Computed values

crystal & symmetry & system & theory & remark & result \\
\hline
surface-fluorinated monoclinic HfO2(-111) (F areal density 18.3 nm⁻²) & - & one impact of a neutral 75 eV Ar atom, incident along the normal, on a line that passes 1.14 Å from F 1.0 Å above the top and 1.30 Å from Hf 0.5 Å below the top, slab at 0 K & RPBE on r2SCAN geometries & not checked against measurements; a longer run might end differently; one trajectory, not a mean & lasting energy change (of the relaxed slab holding the Ar and whatever left it, at rest, over the untouched slab and the free projectile) 0.35 eV \\
HfZrO4 & Pc & La on Zr's site next to W on Hf's site, polar orthorhombic phase, Hf and Zr in alternate (001) planes, charge -3, spin 1, about C1 symmetry, nucleus: Hf with 7 O at 2.06 to 2.24 Å, 3.34 Å from the atom with the most spin & DD-PBE0 on HSE06 geometries & - & net spin on the atom (in its Voronoi cell) 0.019 electrons \\